Computed values

V5Ni (C2/m), Ta substituting for V (site 1 of 3), 1 in 20 | DFT (r2SCAN) | unit-cell parameter a 4.208 Å | lattice parameter b 12.19 Å | cell length c 3.018 Å | mean distance between the dopant and its 8 nearest neighbours 2.630 Å | atomic volume change ΔΩ/Ω0 1.700 %
beta-MgMoO4, P_{Mg} center (site 2 of 2), site fraction 1/4 | DFT (r2SCAN) | unit-cell parameter a 10.56 Å | lattice parameter b 9.184 Å | cell length c 7.101 Å | mean distance between the dopant and its 6 nearest neighbours 2.273 Å | atomic volume change ΔΩ/Ω0 3.817 %
HfVBr6 (P-31m, No. 162) | r²SCAN+D3(BJ) | unit-cell parameter a 6.618 Å | cell length c 6.362 Å
HfWCr4 (F-43m, No. 216), Mn_{Cr} center, site fraction 1/16 | DFT (r2SCAN) | unit-cell parameter a 6.896 Å | mean distance between the dopant and its 6 nearest neighbours 2.434 Å | atomic volume change ΔΩ/Ω0 -0.363 %
MoRuAl (I4mm) | DFT (r2SCAN) | unit-cell parameter a 2.949 Å | cell length c 9.779 Å | ρ 8.746 g cm⁻³ | mean nearest-neighbor separation 2.599 Å | shortest interatomic distance 2.580 Å
HfMnAu4 (P4/mmm, No. 123), W_{Hf} center, site fraction 1/4 | DFT (r2SCAN) | unit-cell parameter a 3.462 Å | cell length c 8.738 Å | mean distance between the dopant and its 10 nearest neighbours 2.871 Å | atomic volume change ΔΩ/Ω0 -1.379 %
layered LiNbO2, Ni_{Nb} center, site fraction 1/8 | DFT (r2SCAN) | unit-cell parameter a 2.905 Å | cell length c 10.38 Å | mean distance between the dopant and its 6 nearest neighbours 2.188 Å | atomic volume change ΔΩ/Ω0 -0.321 %
Rh3NiGa2 (P4/mmm, No. 123), Ge_{Ga} center, site fraction 1/8 | DFT-PBEsol | unit-cell parameter a 2.993 Å | cell length c 8.723 Å | mean distance between the dopant and its 14 nearest neighbours 2.738 Å | atomic volume change ΔΩ/Ω0 0.164 %